First-principles data

When PtN2O2 [R-3m] (+2.4% uniaxial strain along [1-100]) is calculated with rev-vdW-DF2, the volume is 14 Å³/atom. When In3AsSb2 [P-3m1] (+1.6% uniaxial strain along [0001]) is calculated with OFR2, the density of states within about 0.4 eV of the Fermi level is 0.529 states/eV per atom. When Be8ZrTa3 [Fmmm] is calculated with DFT-PBEsol, the volume is 12 Å³/atom. We ran r²SCAN+D3(BJ) on C5N4 [R3c] (+1% biaxial strain in the (11-20) plane) and found that its median energy of the optical transitions is 8.573 eV. When Co2NiCu3Sn2 [Pm] is calculated with SevenNet-0 (machine-learned potential), the shear modulus (Hill average) is 29.20 GPa, the Young's modulus (Hill average) is 81.46 GPa, the Poisson's ratio (Hill average) is 0.395, the longitudinal speed of sound in a polycrystal is 4.257 km/s, the transverse speed of sound in a polycrystal is 1.773 km/s and the elastic Debye temperature is 250.7 K. We ran PBEsol+DMFT on VSnO4 [Pmn21] and found that its largest lasting moment of a d shell in the paramagnet is 0.969 μB and its largest instantaneous moment of a d shell is 1.548 μB. We ran PET-OMat-S+D3(BJ) (machine-learned potential) on Li2SiSe3 [Cc] and found that its volume is 22 Å³/atom. When ScPd2Sb [Fm-3m] is calculated with r²SCAN+SOC, the calculated band gap is 0.0 eV.